Computed values

When the N–Y complex (N_{O}–Y_{La}) in hexagonal La2O3 (charge -1, on the O site with 6 La at 2.73 Å) is calculated with r2SCAN (remark: such values missed their lab check, which had only other elements), the initial-state La 3d core-level binding energy shift relative to the pristine crystal, averaged over 2 atoms at 3.0 Å from the defect center (lower value of 2 inequivalent site types at that distance) is -0.38 eV, the average initial-state La 3d core-level shift (CLS, binding-energy scale) from pristine bulk for 2 atoms in the shell 3.0 Å from the defect center, higher in value of the shell's 2 environments is -0.27 eV, the La 3d initial-state CLS (binding-energy scale, perfect-crystal reference) of one atom at a distance of 4.1 Å from the defect centre is -0.20 eV and the La 3d initial-state CLS (binding-energy scale, perfect-crystal reference) of one atom at a distance of 4.3 Å from the defect centre is -0.18 eV.